First-principles data

Calculations on MoOCl4* dissociation to MoOCl3* + Cl* on O/Mo(110) with 5.3 O atoms/nm² (1.12 nm² cell) with r2SCAN+rVV10//rev-vdW-DF2 (remark: the same calculation in rev-vdW-DF2 missed its lab check on clean surfaces' barriers; the layer rearranges into a higher form than its reference, and a lower one may exist; an adsorbed state may be short-lived; it may split as it lands) yield a forward activation barrier from the adsorbed reactant of 0.02 eV.
With rev-vdW-DF2, we obtain for the reaction Rh(CH2CHCH2)(CH2CHCH)* → Rh(CH2CHCH2)* + CH2CHCH* on Rh(111) (remark: this method missed its lab check; the saddle has no imaginary mode on a rigid slab) a forward activation barrier from the adsorbed reactant of 0.40 eV.